Calculated properties

Crystal, Symmetry, Theory, Energy of mixing from BaCaAg2Te2F2 and BaCaAg2S2F2 in the P4mm structure [meV/atom]
Ag4Ba2Ca2F4S3Te, I4mm, PBEsol, 26.02